First-principles data

CeB2 (space group P6/mmm), (11-22) surface by r2SCAN → work function 2.66 eV
GaPbF7 (space group No. 74) by HSE06 → theoretical band gap 5.13 eV
Nb2Ti6N8Te (space group No. 65), no spin by r2SCAN → density 5.50 g/cm³, cohesive energy 6.35 eV/atom, states at Fermi level 0.426 per eV per atom
Y2Se2S (space group No. 62) by r2SCAN+rVV10 → volume 23.3 Å³/atom
GaLiRb2As2 (space group No. 72) by HSE06+D3 → theoretical least direct gap 2.02 eV, theoretical band gap with spin-orbit coupling 1.81 eV, density 4.42 g/cm³, energy above competing phases 8 meV/atom
AlLiGeTe4 (space group No. 82) by r2SCAN → shear modulus 11 GPa, Young's modulus 28 GPa
V5Sc2O8 (space group No. 71) by HSE06 → volume 10.7 Å³/atom
Ti2HfB6 (space group No. 166) by r2SCAN → density 6.94 g/cm³, cohesive energy 6.95 eV/atom, states at Fermi level 0.115 per eV per atom
SnTiRh2(112) surface (space group No. 139) by learned potential, on a structure that it relaxed and DFT didn't → adsorption energy of CO by a learned potential, on a structure that it relaxed and DFT didn't -1.27 eV
Sn5Ni6 (space group No. 15) by r2SCAN → net magnetic moment 0.00 μB/atom
MnScB4 (space group No. 55), elements: metals by r2SCAN → energy of the cheapest swap of two unlike atoms 4.52 eV
AlRu2Ge2 (space group No. 139) by r2SCAN → formation energy -0.33 eV/atom